First-principles data

zinc-blende boron arsenide, [001] axis strained uniaxially by -2%; DFT-PBEsol; energy relative to the unstrained cell: 4.260 meV/atom; uniaxial stress, positive in tension: -4.883 GPa
yavapaiite-type SrGeP2O8 [C2/m, #12], +1% uniaxial deformation along [010], cell otherwise fixed; MACE-MPA-0+D3(BJ) (machine-learned potential); energy relative to the unstrained cell: 0.969 meV/atom; uniaxial stress, positive in tension: 2.473 GPa
fergusonite yttrium tantalate [C2/c, #15], [100] axis strained uniaxially by +2%; r2SCAN+SOC; energy relative to the unstrained cell: 2.681 meV/atom; uniaxial stress, positive in tension: 3.291 GPa
ZnIn2Se4 [P-42m], +2% biaxial strain in the (001) plane, other dimensions held; DFT-r2SCAN; energy relative to the unstrained cell: 5.807 meV/atom; mean in-plane stress, positive in tension: 1.630 GPa
Lu2CrO6 [I-42m, #121], shear strain of +3% between the [110] and [001] directions; PET-MAD-S 1.6 (machine-learned potential); energy relative to the unstrained cell: 0.572 meV/atom; shear stress: 0.391 GPa
chalcopyrite cadmium silicon arsenide, under biaxial strain of +2% in the (100) plane; DFT-r2SCAN; energy relative to the unstrained cell: 5.752 meV/atom; mean in-plane stress, positive in tension: 1.884 GPa
CaMg2H6 [P4/mmm, #123], under biaxial strain of +1.6% in the (110) plane; DFT-r2SCAN; energy relative to the unstrained cell: 2.006 meV/atom; mean in-plane stress, positive in tension: 1.674 GPa
Cd3ZnTe4 [Amm2, #38], [100] axis strained uniaxially by +1.5%; PET-OMat-S+D3(BJ) (machine-learned potential); energy relative to the unstrained cell: 0.844 meV/atom; uniaxial stress, positive in tension: 0.547 GPa
SrCaGe2Se4 [P2/m, #10], under biaxial strain of -2.4% in the (001) plane; r2SCAN+rVV10; energy relative to the unstrained cell: 8.378 meV/atom; mean in-plane stress, positive in tension: -2.268 GPa
MgCd3S4 [P3m1, #156], [0001] axis strained uniaxially by -1.5%; PET-OMAD-S+D3(BJ) (machine-learned potential); energy relative to the unstrained cell: 0.991 meV/atom; uniaxial stress, positive in tension: -0.880 GPa
Sc2InGaO6 [P-3m1], -3% uniaxial strain along [0001]; DFT-PBEsol; energy relative to the unstrained cell: 8.262 meV/atom; uniaxial stress, positive in tension: -7.048 GPa
w-aluminum nitride, under biaxial strain of -1.2% in the (10-10) plane; DFT-r2SCAN; energy relative to the unstrained cell: 4.288 meV/atom; mean in-plane stress, positive in tension: -5.298 GPa
ZB gallium arsenide, +3.6% uniaxial deformation along [111], cell otherwise fixed; SG4; energy relative to the unstrained cell: 11.92 meV/atom; uniaxial stress, positive in tension: 4.745 GPa
RbLiZnS2 [C2/c, #15], under biaxial strain of +1.5% in the (100) plane; OFR2; energy relative to the unstrained cell: 2.013 meV/atom; mean in-plane stress, positive in tension: 0.864 GPa
tungsten dinitride [P-6m2, #187], under biaxial strain of -1.2% in the (10-10) plane; PET-OMAD-S (machine-learned potential); energy relative to the unstrained cell: 6.890 meV/atom; mean in-plane stress, positive in tension: -10.05 GPa
Ge2Si [I-4m2, #119], shear strain of +4.5% between the [001] and [110] directions; vdW-DF-cx; energy relative to the unstrained cell: 9.060 meV/atom; shear stress: 2.842 GPa